Computed values

At the vdW-DF2 level, HCHO on clean Ru(0001) (molecularly adsorbed at 0.99 per nm²) shows a shortest C(adsorbate)-Ru(surface) bond length of 2.19 Å.

According to rev-vdW-DF2//r2SCAN+rVV10, the etch step (*N)2(*NH)Si(NH2) + HF(g) → (*N)2SiF(NH2)···*NH2 (HF adding across the Si-N back bond (to *NH), with a neighbouring group of the surface as the proton's relay) on a-Si₃N₄ surface model with 4.3 NH₂ sites and 4.3 NH sites per nm² (at the Si that starts bonded to N at 1.71, N at 1.71, N at 1.81 and N at 1.85 Å, 1.16 nm² cell) (remark: r2SCAN+rVV10 missed its lab check on barriers; a higher saddle may lie on the way; its edge-sharing tetrahedra may be unusually reactive; one patch of a glass that a learned potential made; one site of one small amorphous model; the saddle covers only a later part of the step; the surface is metastable, as it has a lower form) has an E_act (measured from the beginning of the reaction pathway) of 1.47 eV and a transition-state energy relative to the separated reactants of 0.55 eV.